Computed values

[HSE06 ΔSCF on r2SCAN+rVV10 geometries] α-cristobalite SiO2(101) surface with 4.9 single silanol groups per nm², C atom (in C3H9AlNO; bonded to 3 H and C; one of 2 alike) of the adsorbed product of the step O-AlMe(OiPr)* + NH3 → O-Al(NH2)(OiPr)* + CH4 (earlier: AlMe2(OiPr) monomer binds at O-H and loses Me as CH4), coverage = 0.61/nm2 (remark: its lab check passed, but had no case like this; the product may have lower forms): core-level C 1s binding energy (from the vacuum level of the adsorbate-free surface, calibrated to one measured line) = 290.07 eV
[RPBE ΔSCF on r2SCAN+rVV10 geometries] clean Ru(0001), C atom (in C2H5; bonded to 2 H and C, and to 2 Ru of the surface) of reacted GaEt3 (split into C2H5Ga (on Ru) and 2 × C2H5 (on Ru)), coverage = 0.99/nm2 (remark: its lab check passed, but had no case like this; other products may be lower): core-level C 1s binding energy (from the Fermi level, calibrated to one measured line) = 284.11 eV
[r2SCAN ΔSCF on r2SCAN+rVV10 geometries] bare RuAl(110), C atom (in C8H12Pt; bonded to 2 H and Pt, and to Ru of the surface) of reacted Pt(MeCp)Me3 (split into C8H12Pt (on Al and Ru), CH3 (on Al and Ru) and H (on Ru)), coverage 1.00 per nm² (remark: its lab check passed, but had no case like this; other products may be lower): core-level C 1s binding energy (from the Fermi level, calibrated to one measured line) = 283.38 eV
[r2SCAN ΔSCF on r2SCAN+rVV10 geometries] hydroxylated (-111) surface of monoclinic HfO2 with 2.3 terminal and 2.3 bridging OH groups per nm², C atom (in C9H21O3Ti; bonded to 3 H and C; one of 6 alike) of the adsorbed product of the step O-H* + Ti(OiPr)4 → O-Ti(OiPr)3* + iPrOH, coverage = 0.76/nm2 (remark: its lab check passed, but had no case like this; the product may have lower forms): core-level C 1s binding energy (from the vacuum level of the adsorbate-free surface, calibrated to one measured line) = 289.81 eV
[HSE06 ΔSCF on r2SCAN+rVV10 geometries] clean surface of InGaZnO4 in the amorphous phase, C atom (in C2H6N; bonded to 3 H and N; one of 2 alike) of reacted Ti(NMe2)4 (split into C6H18N3Ti (on O and Zn) and C2H6N (on Ga)), coverage = 0.86/nm2 (remark: its lab check passed, but had no case like this; one small patch, and a learned potential made the glass; other products may be lower): core-level C 1s binding energy (from the vacuum level of the adsorbate-free surface, calibrated to one measured line) = 291.14 eV
[PBEsol ΔSCF on r2SCAN+rVV10 geometries] clean Rh(111), C atom (in CO; bonded to O, and to 3 Rh of the surface; one of 2 alike) of reacted W(CO)6 (split into C4O4W (on Rh) and 2 × CO (on Rh)), coverage = 1.01/nm2 (remark: its lab check passed, but had no case like this; other products may be lower): core-level C 1s binding energy (from the Fermi level, calibrated to one measured line) = 285.39 eV
[r2SCAN ΔSCF on r2SCAN+rVV10 geometries] bare Ir(111), C atom (bonded to H and 2 C, and to 2 Ir of the surface; C-C 1.45 to 1.48 Å, C-surface Ir 2.14 to 2.34 Å) of intact adsorbed CoCp2, coverage 0.98 per nm² (remark: its lab check passed, but had no case like this; partly dissociated, with a bond stretched by over 18%): core-level C 1s binding energy (from the Fermi level, calibrated to one measured line) = 284.75 eV
[PBEsol ΔSCF on r2SCAN+rVV10 geometries] gaseous (cyclopentadienyl)indium (InCp), C atom (bonded to H, 2 C and In; one of 5 alike), isolated molecule (remark: its lab check passed, but lacked some of these elements): core-level C 1s binding energy (from the vacuum level, calibrated to one measured line) = 289.97 eV, core-level C 1s binding-energy shift (relative to C bonded to 4 H in gaseous CH4) = -0.87 eV
[PBEsol ΔSCF on r2SCAN+rVV10 geometries] hydroxylated monoclinic ZrO2(-111) surface (4.5 bridging OH/nm²), C atom (in C6H6N; bonded to H and 2 C, and to Zr of the surface) of the adsorbed product of the step OH* + aniline → NHPh* + H2O, coverage = 0.75/nm2 (remark: its lab check passed, but had no case like this; the product may have lower forms): core-level C 1s binding energy (from the vacuum level of the adsorbate-free surface, calibrated to one measured line) = 288.56 eV
[PBEsol ΔSCF on r2SCAN+rVV10 geometries] Mo(110), with half a layer of O in threefold hollows (2×1), C atom (in CH3; bonded to 3 H, and to 3 Mo of the surface) of reacted AlMe2(OiPr) (split into C4H10AlO (on Mo and O) and CH3 (on Mo)), coverage 0.89 per nm² (remark: its lab check passed, but had no case like this; other products may be lower): core-level C 1s binding energy (from the Fermi level, calibrated to one measured line) = 283.96 eV
[RPBE ΔSCF on r2SCAN+rVV10 geometries] clean NiSi(010) slab (Miller indices referred to the Pnma cell with b shortest), C atom (bonded to 3 H and Zn, and to Ni of the surface) of intact adsorbed ZnMe2, coverage = 0.89/nm2 (remark: its lab check passed, but had no case like this; the thin slab distorts; the surface is metastable, as it has a lower form; at best metastable, as a reacted form is lower): core-level C 1s binding energy (from the Fermi level, calibrated to one measured line) = 283.25 eV
[HSE06 ΔSCF on r2SCAN+rVV10 geometries] hydroxylated α-Al2O3(0001) slab carrying 15.3 bridging OH groups per square nanometer of surface, C atom (in C3H8AlO2; bonded to 3 H and C; one of 2 alike) of the adsorbed product of the step O-AlMe(OiPr)* + H2O → O-Al(OH)(OiPr)* + CH4 (earlier: AlMe2(OiPr) monomer binds at O-H and loses Me as CH4), coverage = 0.73/nm2 (remark: its lab check passed, but had no case like this; the product may have lower forms): core-level C 1s binding energy (from the vacuum level of the adsorbate-free surface, calibrated to one measured line) = 289.04 eV
[PBEsol ΔSCF on r2SCAN+rVV10 geometries] clean c-TaN(100) with a distorted structure, C atom (bonded to H and 2 C, and to Ta of the surface; C-C 1.49 Å, C-surface Ta 2.32 Å) of intact adsorbed pyridine, coverage = 0.65/nm2 (remark: its lab check passed, but had no case like this; the thin slab distorts; the surface is metastable, as it has a lower form; the slab is probably too thin, so it may be 0.4 eV off): core-level C 1s binding energy (from the Fermi level, calibrated to one measured line) = 284.34 eV
[HSE06 ΔSCF on r2SCAN+rVV10 geometries] AlN(10-10), with one NH2 on each top Al and one H on each top N, C atom (in C2H5Al; bonded to 2 H, C and Al) of the adsorbed product of the step N-H* + N-AlEt2* → (N)2AlEt* + C2H6 (earlier: AlEt3 monomer binds at N-H and loses Et as C2H6), coverage 1.08 per nm² (remark: its lab check passed, but had no case like this; the product may have lower forms): core-level C 1s binding energy (from the vacuum level of the adsorbate-free surface, calibrated to one measured line) = 287.99 eV
[PBEsol ΔSCF on r2SCAN+rVV10 geometries] amorphous Si3N4 slab terminated by NH2 (4.3 nm⁻²) and NH (4.3 nm⁻²), C atom (bonded to 2 H, C and Al; one of 3 alike) of intact adsorbed AlEt3, coverage = 0.86/nm2 (remark: its lab check passed, but had no case like this; one small patch, and a learned potential made the glass; the surface is metastable, as it has a lower form): core-level C 1s binding energy (from the vacuum level of the adsorbate-free surface, calibrated to one measured line) = 287.00 eV
[RPBE ΔSCF on r2SCAN+rVV10 geometries] bare TiSi2 (001) substrate (C54 phase), C atom (bonded to H and 2 C, and to Ti of the surface) of intact adsorbed pyridine, coverage = 0.64/nm2 (remark: its lab check passed, but had no case like this; the thin slab distorts; the surface is metastable, as it has a lower form): core-level C 1s binding energy (from the Fermi level, calibrated to one measured line) = 283.96 eV
[r2SCAN ΔSCF on r2SCAN+rVV10 geometries] OH/H-terminated Si(100)-(2×1) (one of each per dimer, all OH on the same side of the dimer row), C atom (in C6H10; bonded to 3 H and C; one of 2 alike) of reacted 3-hexyne (inserted into a surface Si-Si bond), coverage = 0.85/nm2 (remark: other products may be lower): core-level C 1s binding energy (from the vacuum level of the adsorbate-free surface, calibrated to one measured line) = 289.41 eV
[PBEsol ΔSCF on r2SCAN+rVV10 geometries] clean h-La2O3(0001) surface, C atom (in C6H18HfN3; bonded to 3 H and N; one of 6 alike) of the adsorbed product of the step Hf(NMe2)4 → Hf(NMe2)3* + NMe2*, coverage = 0.83/nm2 (remark: its lab check passed, but had no case like this; the product may have lower forms; a little less sure, as it converged slowly): core-level C 1s binding energy (from the vacuum level of the adsorbate-free surface, calibrated to one measured line) = 289.58 eV
[r2SCAN ΔSCF on r2SCAN+rVV10 geometries] clean Pt(111), C atom (in C9H9O3Ru; bonded to 3 H and C) of the adsorbed product of the step Ru(dmbd)(CO)3 → C9H9O3Ru* + H* (Ru(dmbd)(CO)3 dissociates at a C-H bond of one of the diene's methyls; dmbd = 2,3-dimethylbutadiene), coverage = 0.94/nm2 (remark: its lab check passed, but had no case like this; the program warned about the relaxation's electronic state; the product may have lower forms): core-level C 1s binding energy (from the Fermi level, calibrated to one measured line) = 284.02 eV
[r2SCAN ΔSCF on r2SCAN+rVV10 geometries] gaseous aniline, C atom (bonded to N and 2 C), molecule in isolation: core-level C 1s binding energy (from the vacuum level, calibrated to one measured line) = 291.34 eV, core-level C 1s binding-energy shift (relative to C bonded to 4 H in gaseous CH4) = 0.50 eV, initial-state part of the C 1s shift (relative to C bonded to 4 H in gaseous CH4) = 1.75 eV, final-state (screening) part of the C 1s shift (relative to C bonded to 4 H in gaseous CH4) = -1.25 eV
[PBEsol ΔSCF on r2SCAN+rVV10 geometries] bare Cu(111), C atom (bonded to 3 H and In; one of 3 alike) of intact adsorbed InMe3, coverage 1.14 per nm² (remark: its lab check passed, but had no case like this; at best metastable, as a reacted form is lower): core-level C 1s binding energy (from the Fermi level, calibrated to one measured line) = 282.68 eV
[r2SCAN ΔSCF on r2SCAN+rVV10 geometries] gaseous tris(dimethylamido)aluminium (Al(NMe2)3), C atom (bonded to 3 H and N; one of 6 alike), molecule in isolation (remark: its lab check passed, but lacked some of these elements): core-level C 1s binding energy (from the vacuum level, calibrated to one measured line) = 291.05 eV, core-level C 1s binding-energy shift (relative to C bonded to 4 H in gaseous CH4) = 0.21 eV, initial-state part of the C 1s shift (relative to C bonded to 4 H in gaseous CH4) = 0.94 eV, final-state (screening) part of the C 1s shift (relative to C bonded to 4 H in gaseous CH4) = -0.73 eV